Formula & Symmetry & Theory & Result & observed \\
\hline
NaLi$_{6}$Au$_{5}$ & Immm, no. 71 & r²SCAN & density 9.27 g/cm³; cohesive energy 2.77 eV/atom; states at Fermi level 0.25 per eV per atom & - \\
double perovskite Ba$_{2}$YNbO$_{6}$ & - & r²SCAN & density 6.06 g/cm³; energy above competing phases -68 meV/atom; cohesive energy 6.55 eV/atom & density 6.11 g/cm³ \\
CrZn15Ge16P32 & I-4 & r²SCAN & density 4.14 g/cm³; energy above competing phases 18 meV/atom; cohesive energy 3.33 eV/atom & - \\
Cd$_{2}$ZnSe$_{2}$S & Cmc2$_{1}$, no. 36 & r²SCAN & density 5.24 g/cm³; energy above competing phases 23 meV/atom; cohesive energy 2.75 eV/atom & - \\
SrAl$_{2}$SiO$_{3}$N$_{2}$ & P2$_{1}$2$_{1}$2$_{1}$, no. 19 & r²SCAN & density 3.63 g/cm³; energy above competing phases 3 meV/atom; cohesive energy 6.08 eV/atom & density 3.701 g/cm³ (orthorhombic, calculated from lattice parameters) \\
Sr$_{2}$ZnTeO$_{6}$ & C2/m, no. 12 & r²SCAN & density 6.13 g/cm³; energy above competing phases 6 meV/atom; cohesive energy 4.67 eV/atom & - \\
CaMg$_{8}$Be$_{7}$Te$_{16}$ & I-4, no. 82 & HSEsol & density 4.31 g/cm³; energy above competing phases 78 meV/atom & - \\
Hf4RhCu & Cmmm & r2SCAN+rVV10 & density 13.28 g/cm³; energy above competing phases 4 meV/atom; cohesive energy 6.51 eV/atom; states at Fermi level 0.49 per eV per atom & - \\
YNiIn$_{2}$ & Cmcm, no. 63 & r²SCAN & density 7.60 g/cm³; energy above competing phases -24 meV/atom; cohesive energy 3.92 eV/atom; states at Fermi level 0.41 per eV per atom & - \\
BiGaO3 & R3c & r²SCAN & density 8.93 g/cm³; energy above competing phases 48 meV/atom; cohesive energy 4.35 eV/atom & - \\
ScMoN$_{2}$ & C2/m, no. 12 & r²SCAN & density 6.69 g/cm³; cohesive energy 6.17 eV/atom; states at Fermi level 0.136 per eV per atom & - \\
Ca$_{7}$Ni$_{12}$VO$_{32}$ & P1, no. 1 & r2SCAN+U & density 4.49 g/cm³; energy above competing phases 80 meV/atom & - \\
ZnGa$_{2}$SnN$_{4}$ & I-42m, no. 121 & r²SCAN & density 6.37 g/cm³; energy above competing phases 23 meV/atom; cohesive energy 4.04 eV/atom & - \\
Ga$_{2}$AlAsSe$_{3}$ & Cm, no. 8 & r²SCAN & density 4.62 g/cm³; energy above competing phases 26 meV/atom; cohesive energy 3.53 eV/atom & - \\
Ba$_{2}$WO$_{3}$F$_{4}$ & Cc, no. 9 & r²SCAN & density 6.15 g/cm³; energy above competing phases -21 meV/atom; cohesive energy 5.86 eV/atom & - \\
FeGaSi & I4mm, no. 107 & r²SCAN & density 6.90 g/cm³; energy above competing phases 170 meV/atom; cohesive energy 4.09 eV/atom; states at Fermi level 0.17 per eV per atom & - \\
Mn2ScO5 & Cmcm & r²SCAN & density 4.28 g/cm³; energy above competing phases 57 meV/atom; cohesive energy 5.66 eV/atom; states at Fermi level 0.13 per eV per atom & - \\
Mg$_{2}$TaN$_{3}$ & Cmc2$_{1}$, no. 36 & r2SCAN+rVV10 & density 5.75 g/cm³; energy above competing phases 81 meV/atom; cohesive energy 5.69 eV/atom & - \\
Cu$_{9}$In$_{11}$Se$_{20}$ & I-4, no. 82 & r²SCAN & density 5.58 g/cm³; energy above competing phases 44 meV/atom; cohesive energy 3.33 eV/atom & - \\
Ti4CuAg & P4/mmm & revTPSS & density 6.34 g/cm³; states at Fermi level 0.61 per eV per atom & - \\
Gd$_{2}$OS$_{2}$ & Pnma, no. 62 & r²SCAN & density 6.35 g/cm³; energy above competing phases 7 meV/atom; cohesive energy 6.24 eV/atom & - \\
Y4Ga2O & P21/m & r²SCAN & density 4.97 g/cm³; energy above competing phases 60 meV/atom; cohesive energy 4.90 eV/atom; states at Fermi level 0.33 per eV per atom & - \\
KU$_{3}$O$_{9}$ & P6/mmm, no. 191 & r²SCAN & density 6.38 g/cm³; energy above competing phases 38 meV/atom; cohesive energy 6.51 eV/atom; states at Fermi level 0.95 per eV per atom & - \\
Sr$_{2}$AlSbO$_{6}$ & Fm-3m, no. 225 & r2SCAN+rVV10 & density 5.98 g/cm³; energy above competing phases -50 meV/atom; cohesive energy 5.59 eV/atom & - \\
YAgO$_{2}$ & R-3m, no. 166 & r²SCAN & density 5.76 g/cm³; cohesive energy 5.65 eV/atom & - \\
Sr$_{2}$CdO$_{3}$ & Immm, no. 71 & r²SCAN & density 5.93 g/cm³; energy above competing phases 22 meV/atom; cohesive energy 4.58 eV/atom & - \\
Nb4SiC2 & Cmcm & r²SCAN & density 7.37 g/cm³; energy above competing phases 53 meV/atom; cohesive energy 7.18 eV/atom; states at Fermi level 0.36 per eV per atom & - \\
BaB$_{2}$S$_{4}$ & Cc, no. 9 & r2SCAN+rVV10 & density 3.25 g/cm³; energy above competing phases -22 meV/atom; cohesive energy 5.02 eV/atom & - \\
ScTi$_{4}$N$_{4}$ & I4/m, no. 87 & r²SCAN & density 4.94 g/cm³; energy above competing phases 38 meV/atom; cohesive energy 6.48 eV/atom; states at Fermi level 0.32 per eV per atom & - \\
MgTi$_{2}$O$_{2}$(PO$_{4}$)$_{2}$ & P2$_{1}$/c, no. 14 & r²SCAN & density 3.28 g/cm³; energy above competing phases -13 meV/atom; cohesive energy 6.00 eV/atom & - \\
MgPt$_{2}$Ga$_{2}$ & Pmmn, no. 59 & r²SCAN & density 11.00 g/cm³; energy above competing phases 24 meV/atom; cohesive energy 4.48 eV/atom; states at Fermi level 0.32 per eV per atom & - \\
CaLaFeMoO6 & P21 & r2SCAN+U & density 5.81 g/cm³; energy above competing phases 16 meV/atom & - \\